At the HSE12s level, GaAl2N2As (P3m1) shows a calculated band gap of 0.00 eV.
At the optB88-vdW level, BaGeSi (P2₁3) (remark: doubtful: the gap is so narrow that the bands may be crossed or inverted) shows a calculated band gap of 0.11 eV.
At the DFT-r2SCAN level, Sc₃Hf₂N₄ (R3̄m) (+0.5% [0001] uniaxial strain) shows a calculated band gap of 0.00 eV.
According to DFT-PBEsol, VW₇ (P4/mmm) has a calculated band gap of 0.00 eV.
According to DFT-HSE06, FeTe (iron telluride) (I4/m) has a calculated band gap of 0.00 eV.
According to HSE06+D3, C₇H₈Cl₂O₄ (C2) (P = 2 GPa) has a calculated band gap of 5.23 eV.
At the DFT-PBEsol level, ordered Zn₀.₅Cd₀.₅CsF₃ (P4/mmm) (P = 3 GPa) shows a calculated band gap of 3.36 eV.
According to r²SCAN+D3(BJ), La₂GeBr₂ (P3̄m1) (in the unit cell of La₂SiBr₂) has a calculated band gap of 0.57 eV.
At the DFT-r2SCAN level, LaCoGe (P4/nmm) (without spin polarization) shows a calculated band gap of 0.00 eV.
According to DFT-HSE06, YSc2GaN4 (P1) (Cm order with 46% unlike pairs) has a calculated band gap of 1.73 eV.
According to DFT-r2SCAN, KBaP (F4̄3m) has a calculated band gap of 1.48 eV.
At the PBEsol0 level, YInCl₆ (C2/c) shows a calculated band gap of 5.78 eV.